Simulation summary

orthorhombic K₃RbCl₄ (Cmmm) by PBEsol → total (electronic + ionic) dielectric constant 5